Calculated properties

With r2SCAN, we obtain for triclinic W$_2$NiCu in P$\bar{1}$ a D$_{calc}$ of 14.92 g/cc, a ΔE vs. competing phases of 83 meV per atom, a cohesive energy per atom of 6.06 eV/atom and an electronic density of states at the Fermi level N(E$_F$) of 0.57 per eV per atom.

Calculations on rhombohedral Ge$_3$Sb$_4$ in R$\bar{3}$m with r2SCAN+rVV10 yield a D$_{calc}$ of 5.93 g/cc, a ΔE vs. competing phases of 85 meV per atom, a cohesive energy per atom of 3.25 eV/atom and an electronic density of states at the Fermi level N(E$_F$) of 0.15 per eV per atom.

With r2SCAN, we obtain for orthorhombic CaOs$_2$O$_6$ in Pmc2$_1$ a D$_{calc}$ of 7.96 g/cc and a cohesive energy per atom of 5.56 eV/atom.

Calculations on W4Si3 in P6/mmm with r2SCAN yield a D$_{calc}$ of 13.95 g/cc, a ΔE vs. competing phases of 364 meV per atom, a cohesive energy per atom of 6.39 eV/atom and an electronic density of states at the Fermi level N(E$_F$) of 0.34 per eV per atom.

With r2SCAN, we obtain for CsRbSc6In6(NO2)2F40 in P-1 a D$_{calc}$ of 3.62 g/cc, a ΔE vs. competing phases of 16 meV per atom and a cohesive energy per atom of 4.70 eV/atom.

With r2SCAN, we obtain for LiVCoGe in F-43m a D$_{calc}$ of 6.65 g/cc, a ΔE vs. competing phases of 145 meV per atom, a cohesive energy per atom of 3.91 eV/atom and an electronic density of states at the Fermi level N(E$_F$) of 0.79 per eV per atom.

With r2SCAN, we obtain for Pr2MnCoC2 in P42/mcm a D$_{calc}$ of 6.50 g/cc, a ΔE vs. competing phases of 37 meV per atom and an electronic density of states at the Fermi level N(E$_F$) of 0.44 per eV per atom.

Calculations on BaHfSnTe5 in P1 with r2SCAN yield a D$_{calc}$ of 6.17 g/cc, a ΔE vs. competing phases of 67 meV per atom, a cohesive energy per atom of 3.80 eV/atom and an electronic density of states at the Fermi level N(E$_F$) of 0.14 per eV per atom.